Task: estimate the GGA-PBE result for a (110) slab of ordered Sc0.5Al0.5N (space group P4/mmm) (thickness t = 4.3 Å).
Answer: EA 2.51 eV

Task: estimate the GGA-PBEsol result for a (100) slab of Ga3SbS4 (space group I4/mmm) (thickness t = 13.5 Å).
Answer: work function φ 4.21 eV

Q: What does PBE+D3(BJ) give for Cd on the Bi site in demicheleite-(Br) (BiSBr) (space group Pnma) (1 of 8 replaced)?
A: The M_tot per cell is 1 Bohr magnetons and the maximum local spin moment is 0.298 Bohr magnetons.

Q: What does GGA-PBEsol give for a (001) slab of rutile-type PdF2 (thickness t = 3.5 Å) (remark: doubtful)?
A: The density of states within about 0.2 eV of the Fermi energy is 0.436 states/eV per atom.

Q: What does GGA-PBE give for Y substituting for La in tetragonal LaC2 (space group I4/mmm) (1 in 8)?
A: The density of states within about 0.4 eV of the Fermi energy is 0.319 states/eV per atom.

Q: What does GGA-PBEsol give for a (100) slab of intermetallic Ni2CuSn (space group Ama2) (thickness t = 6.4 Å)?
A: The work function φ is 4.75 eV.

Q: What does GGA-PBE give for a (100) slab of NbCoNiSi2 (niobium cobalt nickel silicide) (space group I-4m2) (thickness t = 3.6 Å)?
A: The density of states within about 0.2 eV of the Fermi energy is 1.144 states/eV per atom.

Task: estimate the RPBE result for a (001) slab of MoCrSi2 (molybdenum chromium silicide) (space group P21) (thickness t = 4.7 Å) (remark: doubtful: it includes the strain energy of another functional's geometry).
Answer: γ_surf 2.12 J m-2

Task: estimate the GGA-PBEsol result for a (100) film of HgIn2 (about 9 Å thick, with Ag for the outermost Hg).
Answer: mean nearest-neighbour distance 2.965 Å, distance between the outermost atomic planes 6.862 Å and nearest-neighbor distance between a substituted site and the rest of the film 2.789 Å

Task: estimate the GGA-PBE result for the (010) surface of InGa2P3 (space group Imm2) (5.9 Å film) (remark: doubtful: it includes the strain energy of another functional's geometry).
Answer: γ_surf 0.73 J m-2

Task: estimate the r²SCAN result for TaWS2Se2 (space group Cm) (remark: doubtful).
Answer: density of states within about 0.4 eV of the Fermi energy 0.419 states/eV per atom

Task: estimate the PBE+D3(BJ) result for Zr3TiSe8 (space group Pmm2).
Answer: formation energy per atom -1.14 eV atom⁻¹